Calculated properties

Q: What does HSE06 give for Sc6AlFeO2 (Fm-3m)?
A: The net spin moment is 0.17 μ_B/atom.

Q: What does WC give for WRuCoNi (Pmmm) (ε_biax = +2% in the (001) plane)?
A: The net spin moment is 0.16 μ_B/atom.